Simulation summary

Compound & Symmetry & System & Functional & Remark & Result \\
\hline
In$_2$CdLi & F$\bar{4}$3m, no. 216 & - & PBEsol+SOC & doubtful & electronic DOS in a window of about ±0.2 eV centered on the Fermi energy 0.456 states/eV per atom; Fermi velocity averaged over the Fermi surface 9.831 10⁵ m/s \\
NbMo3C2N2 & P3m1 & +2.4% biaxial strain in the (0001) plane & PBE & - & atomic volume 10.9 A^3/atom \\
LiNbNCl & P-6m2 & at 3 GPa & PBEsol & - & atomic volume 12.5 A^3/atom \\
Hf$_3$LaPbLiO$_9$ & P3m1, no. 156 & - & PBE & - & atomic volume 14.2 A^3/atom \\
hcp zirconium & - & - & LDA+SOC & - & electronic DOS in a window of about ±0.2 eV centered on the Fermi energy 1.054 states/eV per atom \\
ordered Ga$_{0.4}$Al$_{0.6}$P & R3m, no. 160 & - & LDA & - & hole effective mass m$_h$* harmonically averaged over directions 0.289 m_e \\
fcc hafnium & - & - & rev-vdW-DF2 & - & electronic DOS in a window of about ±0.2 eV centered on the Fermi energy 1.445 states/eV per atom; Fermi velocity averaged over the Fermi surface 4.738 10⁵ m/s; isotropically averaged Drude plasma energy 6.540 eV; orientation-averaged ρλ product 5.948 10⁻¹⁶ Ω m² \\
zincblende Si$_{0.5}$Ge$_{0.5}$ & F$\bar{4}$3m, no. 216 & - & PBE & - & atomic volume 22.1 A^3/atom \\